{"formula": "ScMgP8", "sg": "P-1", "xc": "r2SCAN", "magnetic moment [Bohr magnetons per atom]": 0.00}
{"formula": "NaGeSbO5", "sg": "C2/c, No. 15", "xc": "HSE06", "magnetic moment [Bohr magnetons per atom]": 0.00}
{"formula": "In3Hf2NCl2", "sg": "P-3m1, No. 164", "xc": "r2SCAN+rVV10", "magnetic moment [Bohr magnetons per atom]": 0.00}
{"formula": "Li2PtH6", "sg": "Fm-3m, No. 225", "xc": "r2SCANh", "magnetic moment [Bohr magnetons per atom]": 0.00}
{"formula": "PbBiInS3", "sg": "P3m1, No. 156", "xc": "r2SCAN+rVV10", "magnetic moment [Bohr magnetons per atom]": 0.00}
{"formula": "K2Pd3IrTe4", "sg": "P-4m2, No. 115", "xc": "r2SCAN", "magnetic moment [Bohr magnetons per atom]": 0.00}
{"formula": "scheelite-type NaYMo2O8", "sg": "I-4, No. 82", "xc": "HSE06", "magnetic moment [Bohr magnetons per atom]": 0.00}
{"formula": "RbTl2BSe3", "sg": "P-1", "xc": "r2SCAN+rVV10", "magnetic moment [Bohr magnetons per atom]": 0.00}
{"formula": "LiMoO3(OH)·H2O", "sg": "P2_1, No. 4", "xc": "r2SCAN+rVV10", "magnetic moment [Bohr magnetons per atom]": 0.00}
{"formula": "beta-Zr2N2S", "xc": "r2SCAN", "magnetic moment [Bohr magnetons per atom]": 0.00}
{"formula": "Zn3WN4", "sg": "P6_3mc, No. 186", "xc": "r2SCAN", "magnetic moment [Bohr magnetons per atom]": 0.00}
{"formula": "TlScO2", "sg": "Pmmn, No. 59", "xc": "r2SCAN", "magnetic moment [Bohr magnetons per atom]": 0.00}
{"formula": "ZrSnTe", "sg": "P4/nmm", "xc": "r2SCAN", "magnetic moment [Bohr magnetons per atom]": 0.00}
{"formula": "Al2Te3", "sg": "Cc, No. 9", "xc": "r2SCAN", "magnetic moment [Bohr magnetons per atom]": 0.00}
{"formula": "ScClF2", "sg": "P4/mmm, No. 123", "xc": "r2SCAN", "magnetic moment [Bohr magnetons per atom]": 0.00}
{"formula": "K2SrP6", "sg": "P6/mmm, No. 191", "xc": "r2SCAN+rVV10", "magnetic moment [Bohr magnetons per atom]": 0.00}